DFT results

When the reaction Hf-O-H* + SiH3(NiPr2) → Hf-O-SiH3* + HNiPr2 (next cycle's ligand exchange; following O-H* + HfCl4 → O-HfCl3* + HCl and then O-HfCl3* + H2O → O-HfCl2(OH)* + HCl and then O-HfCl2(OH)* + H2O → O-HfCl(OH)2* + HCl and then O-HfCl(OH)2* + H2O → O-Hf(OH)3* + HCl; the grafted Hf is bonded to one O and one OH of the surface) on alpha-cristobalite SiO2 (101) surface, single silanol coverage 4.9 /nm² (1.63 nm² slab cell) is calculated with r²SCAN+rVV10 (remark: not checked against measurements), the adsorption energy before reaction (negative if bound) is -0.86 eV, the reaction energy (from the separated reactants to the separated products) is -0.75 eV, the reaction energy (from the separated reactants to the separated products, at the best site found) is -0.86 eV, the reaction energy (from the separated reactants to the adsorbed products, before desorption) is -1.53 eV and the desorption energy of the gaseous product is 0.78 eV. When the etch step (*Si)2(*SiH)Si(OH) + HF(g) → (*Si)(*SiH)SiF(OH) + *SiH (HF breaking the Si-Si back bond) on hydrogen-passivated Si(100)-2×1 surface with one hydrogen atom on each dimer atom (periodic slab with a lateral area of 1.18 nm²) is calculated with HSE06-D3(BJ)//r²SCAN+rVV10 (remark: not checked against measurements), the adsorption energy before reaction (negative if bound) is -0.49 eV and the reaction energy (from the separated reactants to the product) is -0.59 eV.